| compound | symmetry | system | method | remark | result |
|---|---|---|---|---|---|
| hydroxylated (101) face of α-cristobalite SiO2 with 4.9 OH nm⁻² present as single silanols | - | band of the rock of CH3 bonded to C (mixed with the Si-O stretch of O bonded to Al and Si; the 2nd highest in wavenumber of 5 such; 3 modes per cell) at the reacting site after the step O-SiMe3* + [AlMe2(OiPr)]2 → O-Al2Me3(OiPr)2* + SiMe4 (earlier: SiMe3(NMe2) binds at O-H and loses NMe2 as HNMe2), 1.6 nm² cell | DFT-PBEsol | not checked against measurements; the product may have lower forms; rough, from few k-points | in-plane IR intensity per cell (x + y) 350 km/mol |
| reaction Rh(CH2CHCHCH2)(Cp)* → Rh(CH2CHCHCH2)* + (Cp)* on Rh(111) precovered with 12.7 H per nm² | - | 1.57 nm² cell | harmonic transition-state theory on optB88-vdW//rev-vdW-DF2 | the same calculation in rev-vdW-DF2 missed its lab check on clean surfaces' barriers; may be too fast, as any rise to the separated fragments isn't counted | log10 of the probability of reaction per impinging gas molecule at 300 °C, provided the layer does not block it 0.0 |
| ordered Hf0.5Zr0.5O2 | Pc | N_i center, net spin 1 μB at charge +4 and 0 μB at charge +3, in a metastable form at charge +3 | hybrid DFT (HSE06) | one charge is never the lowest (negative U); an unsure charge correction; the host also self-traps holes; from an extrapolated curve; such barriers missed their lab check, and real ones can be far lower | E_b (Marcus), hole capture, q = +3 0.19 eV |
| diamond-cubic germanium | Fd-3m | Ta_Ge center, at the measured lattice, charge -1, spin 1, about Td symmetry, nucleus: Ge with 4 Ge at 2.44 to 2.45 Å, 4.03 Å from the atom with the most spin, mean of 12 alike | PBEsol on HSE06 geometries | the isotropic part lacks core polarization | isotropic ⁷³Ge hyperfine constant -12.9 MHz; uniaxial part (A∥ − A_iso)/2 of the Ge-73 hyperfine tensor -0.27 MHz |